Computed values

When CuAg7 in C2/m is calculated with PET-OMAD-S (machine-learned potential), the G_VRH is 37.30 GPa, the Young's modulus (Voigt–Reuss–Hill average) is 101.3 GPa, the structural energy difference relative to the P4/mmm form is 9.53 meV/atom, the Poisson's ratio (Hill) is 0.358, the aggregate compressional wave velocity VP is 3.980 km s⁻¹ and the shear sound speed (polycrystalline) is 1.874 km s⁻¹.